- CuTe in P63/mmc, at 2.5 GPa: RPBE DOS near EF (about ±0.4 eV) 0.323 states/eV per atom